Calculated properties

With PET-MAD-S 1.6 (machine-learned potential), we obtain for antimony at the tin position (site 6 of 6) in Ge2 Sn3 (Cm) (substituted fraction x = 1/18) a ΔE_sub of 0.0 eV.

With DFT-PBEsol, we obtain for W substituting for Nb in SrNbIr2Al (I-4m2) (1 in 5) a ΔE_sub of 0.9 eV.

Calculations on lithium at the silver position in Ag1 Al7 (Fm-3m) (substituted fraction x = 1/4) with DFT-HSE06 (remark: doubtful: it includes the strain energy of another functional's geometry) yield a ΔE_sub of -0.4 eV.

Calculations on germanium at the silicon position in Pd1 Si1 Ti1 (Pnma) (substituted fraction x = 1/8) with DFT-PBEsol yield a ΔE_sub of 0.4 eV.